[optB88-vdW//r2SCAN+rVV10] a-HfO2 with 6.7 F/nm², reaction MoCl5 → MoCl4* + Cl* at a full inhibitor layer of butanethiol (bound by BuSH + F* → C4H9S* + HF; 4.2 per nm²), 1.19 nm² of surface per supercell (remark: not checked against measurements; one patch of a glass that a learned potential made; the slab has a lower form): reaction energy with the products still adsorbed, referenced to the separated reactants = -1.43 eV
[transition-state theory on rev-vdW-DF2//r2SCAN+rVV10] clean (100) surface of TiN, tricarbonyl(trimethylenemethane)ruthenium adsorbed on a full inhibitor layer of 2,2,6,6-tetramethyl-3,5-heptanedione (enol) (bound by Hthd → C11H19O2* + ½ H2; 1.7 per nm²), less one molecule per cell,, at a gas pressure of 10 Pa, in a 1.78 nm² simulation cell (remark: not checked against measurements; its electronic state is in doubt; with estimated vibrations): lg θeq for molecular adsorption at 250 °C, with no reactions considered = -6.0